Computed values

Formula, Space group, Functional, Remark, Energy relative to the R3 order [meV/atom]
PtNi3S6, R32, HSE06, doubtful: it includes the strain energy of another functional's geometry, 2.419